Computed values

At the PBEsol level, the band of the antisymmetric B-H stretch of BH2 bonded to two Ge (one mode per cell) at the reacting site after the step B2H6(g) → BH3* + BH3(g) (at two bonded surface atoms (bare Ge and bare Ge)) on Si(110) surface with all other sites capped by H (cell area 1.3 nm²) (remark: the product may have lower forms) shows an avg. bond length (stretching bonds) of 1.205 angstrom.